With G0W0 with the Bethe-Salpeter equation (from r2SCAN), we obtain for trigonal Mg2CdO3 (P-3m1, trigonal) an energy of the lowest-lying direct excitonic state at the G₀W₀+BSE level of 4.15 eV and a calculated E_b of the optical-gap exciton of 0.35 eV.
Calculations on tetragonal CrAl3 (I4/mmm, tetragonal) with r2SCAN yield a modulus of rigidity (G) of 90 GPa and an elastic modulus (E) of 208 GPa.
With r2SCAN, we obtain for cubic Fe2ReAl (Fm-3m, cubic) a net magnetization of 0.00 Bohr magnetons per atom.
Calculations on the (10-1) surface of Na2AuBi2 (C2/m) with r2SCAN yield a vacuum work function of 3.54 eV.
Calculations on tetragonal Tl2MoCl6 (I4/mmm, tetragonal) with r2SCAN yield a D_calc of 4.89 g/cc, an energy relative to competing phases of -47 meV atom⁻¹ and a cohesive energy per atom of 3.18 eV per atom.
Calculations on a (211) slab of tetragonal Zr2Zn (I4/mmm, tetragonal) with r2SCAN yield a vacuum work function of 3.72 eV.
Calculations on orthorhombic HfSnO4 (Cmmm, orthorhombic) with r2SCAN yield a ΔE_f of -2.82 eV per atom.
With r2SCAN, we obtain for Ti4NbIn3 (I4/mmm) a D_calc of 7.08 g/cc, an energy relative to competing phases of 6 meV atom⁻¹, a cohesive energy per atom of 4.28 eV per atom and a D(E_F) of 0.48 per eV per atom.